DFT results

Formula	Symmetry	System	Method	Remark	²⁷Al isotropic hyperfine coupling constant [MHz]	²⁷Al dipolar hyperfine coupling b (A∥ = a_iso + 2b) [MHz]
alpha-alumina	R3̄c, #167	Mg–Y defect pair (Mg_Al–Y_Al), charge +2, spin 3/2, about C1 symmetry, nucleus: Al with 6 O at 1.83 to 2.00 Å, 1.89 Å from the atom with the most spin	r²SCAN on HSE06 geometries	the isotropic part lacks core polarization	-7.43	0.27
aluminum nitride	-	Os on the Al site, charge -2, spin 3/2, about C3v symmetry, nucleus: Al with 4 N at 1.82 to 1.93 Å, 2.84 Å from the atom with the most spin, mean of 3 alike	r²SCAN on HSE06 geometries	the isotropic part lacks core polarization	3.79	0.64